GaAlSb2 (space group P-4m2), point defect Ta_{Al}, atomically ordered alloy
functional: DFT-HSE06
highest stable charge: 1 e
lowest stable charge: 0.00 e

Si-Si bond cleavage in SiH2(SiH3)-SiH3 (a cluster model of silicon) by F⁻ in aqueous solution, associative attack at 1 molar etchant, with 2 more water molecules included explicitly
functional: ωB97M-V/SMD//B3LYP-D4
remark: this method missed its lab check; rough, as its top isn't a saddle
gas-phase electronic part of the Gibbs energy barrier at 25 °C: -41.2 kJ/mol
continuum solvation part of the Gibbs energy barrier at 25 °C: 77.7 kJ/mol
zero-point part of the Gibbs energy barrier at 25 °C: 0.0 kJ/mol
thermal enthalpy part of the Gibbs energy barrier at 25 °C: 2.6 kJ/mol
entropic (-TΔS) part of the Gibbs energy barrier at 25 °C: 41.6 kJ/mol

reaction Ti(N(CH3)2)2Cl2* + H* → Ti(N(CH3)2)Cl2* + HN(CH3)2* on Al-terminated Al3Ti(110) precovered with 17.1 H per nm², supercell area of 1.4 nm²
functional: harmonic transition-state theory on r²SCAN+rVV10//rev-vdW-DF2
remark: the same calculation in rev-vdW-DF2 missed its lab check on clean surfaces' barriers; the layer rearranges into a higher form than its reference, and a lower one may exist; the surface itself rearranges; the search may have missed a lower arrangement of the layer; may be too fast, as any rise to the separated fragments isn't counted
log10 of the forward rate constant in s⁻¹ (200 °C, per site at unit coverages): -2.9
log10 of the forward rate constant in s⁻¹ (300 °C, per site at unit coverages): -0.1
log10 of the forward rate constant in s⁻¹ (400 °C, per site at unit coverages): 1.8

amorphous SiO2 bearing 4.1 OH groups per square nanometer, C atom (in CH5OSi; bonded to 3 H and Si) of the adsorbed product of the step O-SiHMe(OEt)* + H2O → O-SiHMe(OH)* + EtOH (earlier: SiHMe(OEt)2 binds at O-H and loses OEt as EtOH), coverage = 0.69/nm2
functional: PBEsol ΔSCF on r²SCAN+rVV10 geometries
remark: not checked against measurements; one small patch, and a learned potential made the glass; the surface is metastable, as it has a lower form; the product may have lower forms
core-level C 1s binding-energy shift (relative to C bonded to 3 H and Si in gaseous SiHMe(OEt)2): 0.08 eV

an O vacancy holding one H in amorphous In-Al-Zn oxide (In:Al:Zn = 3:1:2), Fermi level at the conduction band minimum, against ½O2 and ½H2
functional: HISS
remark: a learned potential made the glass; not checked against measurements
standard deviation over sites of the formation energy (charge +1): 0.67 eV

α-aluminum(III) oxide (space group R-3c), Si_{Al}–N_{O} center, ground-state structure at each charge state q
functional: DFT-HSE06
remark: not checked against measurements
change in formation energy at a hydrostatic volume change of -1.5% (charge 0): -23 meV
change in formation energy at a hydrostatic volume change of +1.5% (charge 0): 22 meV
change in formation energy at -2% biaxial strain in the (001) plane (charge 0): -39 meV
change in formation energy at +2% biaxial strain in the (001) plane (charge 0): 46 meV
change in formation energy at -1% strain under uniaxial stress along [100] in the most favourable orientation (charge 0): -20 meV
change in formation energy at +1% strain under uniaxial stress along [100] in the most favourable orientation (charge 0): -2 meV

HfO2 (polar orthorhombic Pca2₁) doped with Y on 12.5% of the cation sublattice and charge-balanced by vacancies on 3.12% of O sites, biaxially strained (-2%) (001) film, single Hf28Y4O62 SQS, coherent polarization reversal by exchange of the polar and nonpolar spacer layers
functional: r²SCAN+rVV10
remark: not checked against measurements; includes an atom's hop to another site
switching barrier: 53.2 meV per formula unit
energy of the reversed state relative to the start, with the dopants left in place: 40.9 meV per formula unit
spontaneous polarization (half the charge switched along c): 46.4 μC/cm²

H-terminated Si(100)-(2×1) with one H per dimer atom, reaction Si-H* + VCl4 → Si-VCl3* + HCl (ligand exchange on a hydrogen-ended surface), 1.18 nm² supercell
functional: r²SCAN+rVV10
length of the new V-Si bond in the product: 2.45 Å